Simulation summary

| compound | space group | theory | result |
|---|---|---|---|
| ordered LuW0.5Mo0.5 | P4mm | PET-OMat-S (machine-learned potential) | formation energy 0.14 eV/atom |
| Ca1 F6 Ge1 | Fm-3m | DFT-PBEsol | Poisson's ratio (Hill average) 0.320 |